Calculated properties

rev-vdW-DF2 predicts that HI adsorbed on Ru(0001) precovered with 11.8 F per nm² (1.02 nm² cell) (remark: this method missed its lab check on clean surfaces; an adsorbed state may be short-lived) has a weakening of adsorption relative to the clean surface (positive if weaker) of 0.24 eV.
RPBE//rev-vdW-DF2 predicts that atomic H adsorbed on Ni/Si-terminated NiSi(111) precovered with 1.3 (EtCp) per nm² (surface cell area 1.54 nm²) (remark: the same calculation in rev-vdW-DF2 missed its lab check on clean surfaces; the clean surface's cell may differ in width) has a weakening of adsorption relative to the clean surface (positive if weaker) of -0.05 eV.
optB88-vdW//rev-vdW-DF2 predicts that Ir(MeCp)(cod) adsorbed on Ir(211) precovered with 1.1 (MeCp) per nm² (1.82 nm² cell, cod: 1,5-cyclooctadiene) (remark: the same calculation in rev-vdW-DF2 missed its lab check on clean surfaces; an adsorbate's ring lies on the surface, and has nearly left its metal; it binds differently on the clean surface) has a weakening of adsorption relative to the clean surface (positive if weaker) of 0.55 eV.
RPBE//rev-vdW-DF2 predicts that adsorbed N(CH3)2 on Mo(321) with preadsorbed C at 7.2 atoms/nm² (surface cell area 1.67 nm²) (remark: the same calculation in rev-vdW-DF2 missed its lab check on clean surfaces; the surface itself rearranges; the clean surface's cell may differ in width) has a weakening of adsorption relative to the clean surface (positive if weaker) of -0.42 eV.
RPBE//rev-vdW-DF2 gives SiH3Cl/NbSi2(10-12) (Si-terminated, Si precoverage 13.7 nm⁻²) (surface cell area 1.53 nm²) (remark: the same calculation in rev-vdW-DF2 missed its lab check on clean surfaces; an adsorbed state may be short-lived; the layer has a lower arrangement that the search missed; it binds differently on the clean surface) a weakening of adsorption relative to the clean surface (positive if weaker) of 0.41 eV.
rev-vdW-DF2 predicts that adsorbed RhH(PF3)4 on Rh(111) with preadsorbed O at 7.6 atoms/nm² (surface cell area 1.57 nm²) (remark: this method missed its lab check on clean surfaces; an adsorbed state may be short-lived; it may split as it lands; the layer has a lower arrangement that the search missed; the search may have missed a lower arrangement of the layer; it binds differently on the clean surface) has a weakening of adsorption relative to the clean surface (positive if weaker) of 0.58 eV.
RPBE//rev-vdW-DF2 predicts that SiH3N(CH3)2 adsorbed on Si-terminated C54-TiSi2(111) precovered with 4.4 CH3CH(CH3)O per nm² (1.36 nm² cell) (remark: the same calculation in rev-vdW-DF2 missed its lab check on clean surfaces; the surface itself rearranges; the layer rearranges into a lower form than its reference; an adsorbed state may be short-lived; it may split as it lands; the search may have missed a lower arrangement of the layer; it binds differently on the clean surface) has a weakening of adsorption relative to the clean surface (positive if weaker) of 0.16 eV.
rev-vdW-DF2 gives IrCl3 adsorbed on Si-terminated IrSi(011) (axes b < a < c) precovered with 3.8 N(CH3)2 per nm² (1.57 nm² cell) (remark: this method missed its lab check on clean surfaces; the layer rearranges into a higher form than its reference, and a lower one may exist; an adsorbed state may be short-lived; it may split as it lands; a bond is so stretched that an adsorbate may be little more than its pieces) a weakening of adsorption relative to the clean surface (positive if weaker) of 0.61 eV.